DFT results

| compound | method | result |
|---|---|---|
| R-3m NaHoS2(0001) on P42/mnm MgF2(110) | r2SCAN+rVV10 | interface separation energy 0.42 J m-2; shortest distance across the interface 2.15 Å; interface dipole potential -0.27 eV |
| rhombohedral Ga2O3(10-11)/MgWO4(010) stack | r2SCAN+rVV10 | interface separation energy 0.89 J m-2; shortest distance across the interface 2.01 Å; interface dipole potential 1.11 eV |
| rhombohedral InSe(0001)/MgO(100) stack | r2SCAN+rVV10 | interface separation energy 0.29 J m-2; shortest distance across the interface 3.21 Å; interface dipole potential 0.29 eV |
| WTe2(001)/Tm(0001) stack | r2SCAN+rVV10 | interface separation energy 2.13 J m-2; shortest distance across the interface 2.94 Å; work function difference (WTe2 minus Tm) 1.30 eV |